DFT results

| Formula | System | Method | Central atom–ligand distance d(Zr–N) [Å] | Zirconium–oxygen distance [Å] | Angle subtended at Zr by two N atoms [deg] | N-Zr-O bond angle (min.) [deg] | Largest N–Zr–O bond angle [deg] |
|---|---|---|---|---|---|---|---|
| gaseous Zr(NMe2)3(OSiH3) | name: tris(dimethylamido)(siloxo)zirconium | ωB97X-D3(BJ) | 2.031 | 1.991 | 108 | 110 | 111 |